Within r2SCAN, W3Pb (Pm-3n) is found to have a volume of 17 A^3/atom.

Within r2SCAN, Pd8 Te1 (I4/mmm, #139) (under uniaxial strain of +2.25% in the [110] direction) is found to have a volume of 16 A^3/atom.